DFT results

MnTaNbO6 in P21212 was studied in r2SCAN+U, where its formation energy per atom equals -2.93 eV per atom.

C$_{15}$H$_{14}$BrNO$_{3}$ in #2 was studied in r2SCAN+rVV10, where its formation energy per atom equals -0.13 eV per atom.